First-principles data

Formula, Symmetry, Theory, Enthalpy of formation [eV/atom], expt.
CuTiZr, I4mm, r2SCAN, -0.11, -
AsLi8Mg, P63mc, PBE, -0.25, -
CuNbS3, Pnma, r2SCAN, -0.86, -
B4CaRu6, P-6m2, PBE, -0.09, -
F6VW, R-3, r2SCAN+U, -2.83, -
H3LuO3, R3c, r2SCAN+D4, -2.06, -
NbO4Tb, C2/m, r2SCAN, -3.23, -
RaNiMn2O6, P-31m, r2SCAN, -2.14, -
ScRh6As4, P-6m2, r2SCAN, -0.70, -
Cr2OCl2, C2/c, r2SCAN+U, -1.53, -
FO3V2, Amm2, PBE+U, -2.65, -
As4Li3LuY2, R-3m, r2SCAN, -1.39, -
SnSb2Te4, R-3m, vdW-DF3-opt2, -0.17, "formation enthalpy -143.6 kJ/mol (298 K, EMF measurements)"
Ag2GeTe3, Cc, HSE06, -0.15, -
FeN2W, P63/mmc, PBE, -0.21, -
B4EuRe4, P42212, PBE, -0.31, -
Ba3FeO9Ta2, P-3m1, r2SCAN+U, -3.18, -
Cs2PdAs2, Cmcm, r2SCAN+rVV10, -0.45, -
FFeO3V, Cc, r2SCAN+U, -2.27, -
AgCu2LiSe2, P4/nmm, PBEsol, -0.35, -
B2Os2Si, Cmmm, r2SCAN, 0.21, -
CCoMnNdSi, C2/m, r2SCAN, -0.45, -
CPtSc, P42/mmc, r2SCAN, -0.54, -
BrErF2, P42/mnm, r2SCAN, -3.67, -